(110)-oriented tetragonal Zn2ScLa surface [P4/mmm], film thickness 7.3 Å by HSE06 (remark: doubtful: it includes the strain energy of another functional's geometry) → surface energy σ 1.00 J m-2
Fe5Sn [C2/m] by r2SCAN → net magnetic moment μ 2.16 μB/atom
rhombohedral Ga2In2PSb3 [R-3m], neutral In vacancy, 32-atom simulation cell by r2SCAN → density of states within about 0.4 eV of the Fermi energy 0.477 states/eV per atom
GaSF, substitutional Cd on the Ga site in a sheet, on 1 of 12 sublattice sites by PBEsol (remark: doubtful: the moment doesn't fit the electron count, so bands are partly filled on this k-mesh) → net magnetic moment of the simulation cell (spin only) 0.500 μB, maximum site-projected spin moment 0.090 μB